DFT results

titanium aluminide in P4/mmm, freestanding nanowire (growth direction [100], diameter 0.45 nm), indices of the four-atom cell, 4 atoms per repeat, as Al2Ti2 | r2SCAN (remark: magnetic here, unlike the bulk, perhaps spuriously) | largest atomic magnetic moment 0.96 μB | lowest atomic magnetic moment (negative if opposed to the largest) -0.09 μB | net sum of the atomic magnetic moments (per 4-atom cell) 1.74 μB
gallium(III) nitride, Ti_i | DD-RSH-CAM (remark: a lower state may be missing; less sure for a partly filled d or f shell; this method missed its lab check) | transition level above valence band (+4/+3) 0.82 eV | transition level below conduction band (+4/+3) 2.82 eV | transition level above valence band (+3/+2) 2.25 eV | transition level below conduction band (+3/+2) 1.39 eV
the reaction Cu(dmap)2* → Cu(CH3N(CH3)CH2CH(CH2)O)(dmap)* + H* on Al-terminated θ-CuAl2(001) precovered with 21.9 Cu per nm², 1.83 nm² cell, dmap: 1-dimethylamino-2-propoxide | harmonic transition-state theory on rev-vdW-DF2 (remark: this method missed its lab check on clean surfaces' barriers; the surface itself rearranges; a bond is so stretched that an adsorbate may be little more than its pieces; the layer has a lower arrangement that the search missed; the barrier may be far too high, as the path may not begin at the reactant's lowest pose; the layer rearranges into a lower form than its reference; the layer is metastable; may be too fast, as any rise to the separated fragments isn't counted) | log10 of the forward rate constant in s⁻¹ (200 °C) -6.0 | log10 of the forward rate constant in s⁻¹ (300 °C) -2.7 | log10 of the forward rate constant in s⁻¹ (400 °C) -0.4
the reaction Zn(C2H5)* → Zn* + C2H5* on Rh(111) | RPBE//rev-vdW-DF2 | activation barrier from the adsorbed reactant 0.85 eV